1. amorphous InGaZnO4 (cooled at 3 K/ps), O atom (bonded to 3 In and 1 Zn; 2.67 Å from the defect) at interstitial H (charge -1; as H on metal; nearest metals In at 1.8 Å, Zn at 1.9 Å, Zn at 2.1 Å, Zn at 2.3 Å and In at 3.2 Å): LAK on r²SCAN geometries (remark: such values missed their lab check; a learned potential made the glass; usually not the lowest form at this charge; includes a lasting rearrangement of the glass) quadrupole coupling C_Q of ¹⁷O 1.94 MHz
2. monoclinic HfO2 (space group P21/c), interstitial H next to interstitial N, net spin 1 μB at charge -1 and 0 μB at charge -2, in a metastable form at charge -2: hybrid DFT (HSE06) (remark: one charge is never the lowest (negative U); the same atoms are lower as another defect; the host also self-traps holes; such barriers missed their lab check, and real ones can be far lower) Marcus capture barrier (hole capture at charge -2) 0.22 eV
3. LiAuSn (space group P63/mmc), r2SCAN structure: PBEsol + Boltzmann transport with a constant mean free path (remark: the same calculation in r2SCAN missed its lab check) apparent carrier density from the size of the mean Hall coefficient at 295 K 3.60 ×10²² cm⁻³, Hall mobility at 295 K per nm of mean free path 1.30 cm²/(V s)
4. (0001) surface of cobalt with one adatom, reaction CoCl2* + CO(g) → CoCl2(CO)* at the added Co atom (originally bonded to 3 Co), 1.31 nm² cell: r²SCAN+rVV10 (remark: not checked against measurements; a state may be metastable) reaction energy of the ligand's uptake -1.70 eV
5. CHF3 over Mo(110) half covered by a (2×1) O adlayer in threefold hollows, coverage 0.89 per nm², intact: r²SCAN+rVV10 shortest nonbonded distance from adsorbate F to surface Mo 3.12 Å, largest change in C-F bond length on adsorption 0.012 Å, largest change in C-H bond length on adsorption -0.002 Å
6. Cu (space group Fm-3m), foreign W atom on the (100) crystal face, unreconstructed, with the step along [011], on the vicinal (9 -1 1) surface with terraces 11.4 Å wide, one W per 7.6 Å of step, relative to W in place of a top-layer Cu atom in the terrace's middle: r²SCAN+rVV10 on rescaled PBEsol geometries (remark: not checked against measurements; a single point with large forces left, so relaxing it would change the energy; relaxed with another moment than this method's) site energy (in place of a step-edge Cu atom) 0.27 eV, site energy (in place of a top-layer Cu atom at the step's foot) -0.65 eV, site energy (attached to the step as an adatom, with the extra Cu atom at the bulk's energy) 0.91 eV, site energy (as an adatom on the terrace, with the extra Cu atom at the bulk's energy) 1.73 eV
7. gaseous Mo(NtBu)Br2⁻, quartet, anion of: dibromo(tert-butylimido)molybdenum: ωB97X-D3(BJ) (remark: a ground state's spin is unsure) zero-point energy 3.468 eV
8. zinc blende InAs (space group F-43m), Mg_In defect, charge -1, no free-carrier scattering, 1e20 defects/cm³: PBEsol (partly with r²SCAN force constants) + T-matrix and Boltzmann transport (remark: the same calculation in r2SCAN missed its lab check on dopants that give free carriers; the defect's scattering is probably a little low; the change in the bonds probably reaches beyond the atoms calculated; the host's gap nearly or wholly closes in this functional) lattice thermal conductivity at 300 K (with only the defect's force-constant change) 16.6 W/(m K)